compound, symmetry, functional, mean distance from the Te site to its 2 nearest neighbours [Å]
Si3 Sn1 Te8, C2, HSE06, 2.580
C4H9PO4Te, Pc, HSE06+D3, 2.131
C8H6Te2, P21/c, r²SCAN+D3(BJ), 2.071